| crystal | space group | system | theory | remark | A_iso(²⁹Si) [MHz] | ²⁹Si dipolar hyperfine coupling T (A∥ = a_iso + 2T) [MHz] |
|---|---|---|---|---|---|---|
| diamond cubic Si | Fd-3m | interstitial C next to interstitial N, charge 0, spin 1/2, about Cs symmetry, nucleus: Si with 1 N at 1.74 Å, 1 C at 1.84 Å and 3 Si at 2.32 to 2.50 Å, 1.84 Å from the atom with the most spin, mean of 2 alike | DD-PBE0 on HSE06 geometries | the isotropic part lacks core polarization | 26.8 | -0.61 |